{"compound": "HfO2", "space_group": "Pca2_1, orthorhombic", "system": "(Mg_Hf–Sc_Hf) defect complex, charge 0, spin 1/2, about C1 symmetry, nucleus: Sc with 6 O at 2.02 to 2.26 Å, part of the defect, 4.17 Å from the atom with the most spin", "method": "HSE06", "remark": "transition-metal guests' couplings missed their lab check; a lower, rearranged state exists; the electron may be partly the host's own", "⁴⁵Sc isotropic hfc constant [MHz]": -0.27, "b(⁴⁵Sc) (where A∥ = a + 2b) [MHz]": 0.43}
{"compound": "HfZrO4", "space_group": "Pc", "system": "N on O's site next to Sc on Hf's site, polar orthorhombic phase, Hf and Zr in alternate (001) planes, charge +1, spin 1/2, on the O site with 2 Hf and 1 Zr at a mean 2.11 Å, about C1 symmetry, nucleus: Sc with 6 O at 2.00 to 2.27 Å and 1 N at 2.08 Å, part of the defect, 2.08 Å from the atom with the most spin", "method": "DD-PBE0 on HSE06 geometries", "remark": "transition-metal guests' couplings missed their lab check", "⁴⁵Sc isotropic hfc constant [MHz]": -8.29, "b(⁴⁵Sc) (where A∥ = a + 2b) [MHz]": 3.22}
{"compound": "4H-SiC", "system": "(Sc_Si–F_i) defect complex, 4H polytype, charge -1, spin 1/2, on the quasi-cubic site of Si, about C1 symmetry, nucleus: Sc with 1 F at 2.11 Å and 4 C at 2.11 to 2.26 Å, part of the defect, 2.26 Å from the atom with the most spin", "method": "HSE06", "remark": "transition-metal guests' couplings missed their lab check; this charge is never the stable one", "⁴⁵Sc isotropic hfc constant [MHz]": 51.9, "b(⁴⁵Sc) (where A∥ = a + 2b) [MHz]": 27.9}